DFT results

1. ZrTaSi2 (Pmmm, No. 47): DFT (PBE) formation energy from the elements -0.4 eV per atom
2. LaBiAl2O6 (R32, No. 155): r2SCAN meta-GGA formation energy from the elements -2.9 eV per atom
3. magnesium metagermanate (P4mm, No. 99): DFT-LDA formation energy from the elements -2.3 eV per atom [experiment: MgGeO3 (phase not stated): formation enthalpy -1208.3 kJ/mol, or -2.5046 eV/atom (298 K)]
4. GeSiCSn (P3m1, No. 156): r2SCAN meta-GGA (remark: doubtful: it includes the strain energy of another functional's geometry) formation energy from the elements 0.4 eV per atom
5. Fe2PdPt3Ni2 (Pmmm, No. 47): DFT (PBEsol) formation energy from the elements -0.2 eV per atom
6. NiCuIn4 (I422, No. 97): PET-OMat-S (machine-learned potential) formation energy from the elements -0.1 eV per atom
7. AuCuBr2 (P3m1, No. 156): DFT (PBE) formation energy from the elements -0.1 eV per atom
8. Pd3Nb2Se8 (Pbam, No. 55): r2SCAN+rVV10 (remark: doubtful: it includes the strain energy of another functional's geometry) formation energy from the elements -0.7 eV per atom